Simulation summary

When trigonal CrW$_{3}$C$_{2}$N$_{2}$ (P3m1, no. 156) is calculated with RPA@r2SCAN, the formation energy is -0.19 eV per atom.
We ran DFT-r2SCAN on monoclinic ordered Sn$_{0.5}$Ge$_{2}$Si$_{0.5}$N$_{4}$ (Pm, no. 6) (+3.6% shear, axes [100] and [010]) (remark: doubtful) and found that its hole mass (harmonic mean over directions) is 1.838 m_e.
We ran OFR2 on cubic MnCuCoAl (F$\bar{4}$3m, no. 216) and found that its density of states within about 0.2 eV of the Fermi level is 0.626 states/eV per atom, its mean Fermi velocity is 4.510 10⁵ m/s, its spin polarisation near the Fermi level is -32.37 % and its largest spin moment on one atom is 3.265 μB.
When CoNiInSb (Pmma) (-1.5% biaxial strain in the (100) plane) is calculated with DFT (LDA) (remark: doubtful), the energy relative to the unstrained cell is 2.189 meV/atom and the mean in-plane stress, positive in tension is -2.175 GPa.
We ran MACE-MPA-0 (machine-learned potential) on orthorhombic Ta$_{2}$RhPt (Cmmm, no. 65) and found that its lowest optical phonon at the zone centre (negative if imaginary) is 63.75 cm⁻¹.
We ran MS0 on rhombohedral CaZrPI (R3m, no. 160) and found that its formation energy is -1.11 eV per atom.
We ran TM on cubic CsTlRuBr$_{6}$ (F$\bar{4}$3m, no. 216) and found that its net magnetic moment is 0.22 μB per atom.
When monoclinic AuCuSnTe$_{3}$ (P2$_{1}$/m, no. 11) is calculated with DFT-PBEsol, the formation energy is -0.09 eV per atom.